Computed values

formula, system, functional, remark, reaction energy at infinite separation of the adsorbed species [eV]
Rh(cod)(Cp)* → Rh(cyclo-CH2CH2CHCHCH2CHCHCH)(Cp)* + H* step on Rh(100), "cod: 1,5-cyclooctadiene", optB88-vdW//rev-vdW-DF2, "this method puts whole depositions too far uphill; an adsorbate's ring lies on the surface, and has nearly left its metal", -1.56
BH3(ads) → BH2(ads) + H(ads) on Ir(111) at a B precoverage of 21.3 nm⁻², simulation cell of 1.03 nm² in the surface plane, RPBE//rev-vdW-DF2, "not checked against measurements; the surface itself rearranges; the layer rearranges into a higher form than its reference, and a lower one may exist; the search may have missed a lower arrangement of the layer", -1.01
reaction Al(CH3)3* → Al(CH3)2* + CH3* on Al-terminated RuAl(100) precovered with 1.9 tmm per nm², "1.07 nm² cell, tmm: trimethylenemethane", optB88-vdW//rev-vdW-DF2, this method puts whole depositions too far uphill, 0.24